First-principles data

Within r2SCAN on HSE06 geometries, the As<sub>N</sub> defect in beta-silicon nitride in P6<sub>3</sub>/m (charge +1, spin 1/2, on the N site with 3 Si at a mean 1.73 Å, about C3h symmetry, nucleus: N with 3 Si at 1.73 Å, 5.77 Å from the atom with the most spin, mean of 2 alike) (remark: this charge is never the stable one; in a test radical the isotropic part was over 25% off the all-electron value) is found to have an a<sub>iso</sub>(¹⁴N) of 0.79 MHz and a nitrogen-14 anisotropic hyperfine parameter (A∥ − a)/2 of 0.39 MHz.